Task: estimate the DFT (PBEsol) result for the (110) surface of Cs2NiO2 (I4/mmm) (9.2 Å film).
Answer: nearest-neighbor distance averaged over all atoms 2.203 Å, z_max − z_min of the slab's atomic positions 6.118 Å and smallest interatomic separation 1.684 Å

Q: What does DFT (PBEsol) give for the (11-20) CdPb3S4 surface (R-3m) (8.2-Å-thick slab)?
A: The nearest-neighbor distance averaged over all atoms is 2.647 Å, the z_max − z_min of the slab's atomic positions is 6.457 Å and the smallest interatomic separation is 2.510 Å.